{"formula": "Ba-Mg-Zn compound BaMg₃Zn", "sg": "P2₁/m, No. 11", "xc": "DFT (r2SCAN)", "remark": "elastically unstable", "elastic constant (C44) [GPa]": 17.7, "elastic constant (C55) [GPa]": 8.9, "elastic constant (C66) [GPa]": 3.5, "elastic constant (C15) [GPa]": 1.3, "elastic constant (C25) [GPa]": 1.6, "elastic constant (C35) [GPa]": -1.1}
{"formula": "scandium hafnium zirconium nitride Sc₂Hf₃ZrN₆", "sg": "C2/m, No. 12", "xc": "DFT (r2SCAN)", "elastic constant (C44) [GPa]": 193, "elastic constant (C55) [GPa]": 193, "elastic constant (C66) [GPa]": 180, "elastic constant (C15) [GPa]": -22.8, "elastic constant (C25) [GPa]": 23.2, "elastic constant (C35) [GPa]": -0.7}
{"formula": "Y-Pt-Au compound Y₂PtAu", "sg": "P2₁/m, No. 11", "xc": "DFT (r2SCAN)", "elastic constant (C46) [GPa]": -1.6}
{"formula": "La-Ag-Sn compound La₂Ag₃Sn₂", "sg": "C2/m, No. 12", "xc": "DFT (r2SCAN)", "elastic constant (C44) [GPa]": 19.5, "elastic constant (C55) [GPa]": 17.0, "elastic constant (C66) [GPa]": 22.9, "elastic constant (C15) [GPa]": 0.6, "elastic constant (C25) [GPa]": -11.4, "elastic constant (C35) [GPa]": -4.1}
{"formula": "BaAu2InS4", "sg": "I222", "xc": "r2SCAN+rVV10", "elastic constant (C44) [GPa]": 15.8, "elastic constant (C55) [GPa]": 17.1, "elastic constant (C66) [GPa]": 6.3}
{"formula": "scandium rhodium silicide ScRhSi", "sg": "Pnma, No. 62", "xc": "DFT (r2SCAN)", "elastic constant (C44) [GPa]": 100, "elastic constant (C55) [GPa]": 85.2, "elastic constant (C66) [GPa]": 96.6}
{"formula": "Hf2TiRh", "sg": "P4/mmm", "xc": "DFT (r2SCAN)", "elastic constant (C11) [GPa]": 232, "elastic constant (C12) [GPa]": 103, "elastic constant (C13) [GPa]": 102, "elastic constant (C33) [GPa]": 209, "elastic constant (C44) [GPa]": 59.9, "elastic constant (C66) [GPa]": 73.3}
{"formula": "C2H4O2N2", "sg": "P21/c", "xc": "r2SCAN+rVV10", "elastic constant (C46) [GPa]": 8.4}
{"formula": "indium(I) tetraiodoindate(III)", "sg": "Pnna, No. 52", "xc": "r2SCAN+rVV10", "elastic constant (C44) [GPa]": 5.1, "elastic constant (C55) [GPa]": 4.0, "elastic constant (C66) [GPa]": 7.4}
{"formula": "BaZnMnF6", "sg": "P312", "xc": "r2SCAN+U", "elastic constant (C11) [GPa]": 94.2, "elastic constant (C12) [GPa]": 57.4, "elastic constant (C13) [GPa]": 49.1, "elastic constant (C33) [GPa]": 73.4, "elastic constant (C44) [GPa]": 29.7, "elastic constant (C15) [GPa]": 11.5}
{"formula": "AuAsSe₄", "sg": "P1̄, No. 2", "xc": "r2SCAN+rVV10", "elastic constant (C11) [GPa]": 34.5, "elastic constant (C12) [GPa]": 14.7, "elastic constant (C13) [GPa]": 18.2, "elastic constant (C22) [GPa]": 27.0, "elastic constant (C23) [GPa]": 15.8, "elastic constant (C33) [GPa]": 28.2}
{"formula": "GaSe2", "sg": "P1", "xc": "r2SCAN+rVV10", "elastic constant (C11) [GPa]": 90.6, "elastic constant (C12) [GPa]": 8.2, "elastic constant (C13) [GPa]": 18.1, "elastic constant (C22) [GPa]": 53.3, "elastic constant (C23) [GPa]": 16.6, "elastic constant (C33) [GPa]": 55.2}